Computed values

Compound & System & Theory & Remark & log10 θ$_{eq}$ of the intact molecule at 250 °C, neglecting reactions \\
\hline
bare W(110) surface & tetrakis(dimethylamido)hafnium adsorbed on a full inhibitor layer of benzoic acid (bound by PhCOOH → C7H5O2* + ½ H2; 2.0 per nm²), less one molecule per cell,, supercell area 1.48 nm², p$_{gas}$ = 10 Pa & transition-state theory on optB88-vdW//r2SCAN+rVV10 & not checked against measurements; with estimated vibrations & -2.7 \\
bare Cu(111) surface & bis(ethylcyclopentadienyl)ruthenium adsorbed on a full inhibitor layer of butyltrihydroxysilane (bound by Si(nBu)(OH)3 → SiC4H11O3* + ½ H2; 5.4 per nm²), less one molecule per cell,, supercell area 1.48 nm², p$_{gas}$ = 10 Pa & transition-state theory on rev-vdW-DF2//r2SCAN+rVV10 & not checked against measurements; the reference layer relaxed to a lower form; with estimated vibrations & -10.6 \\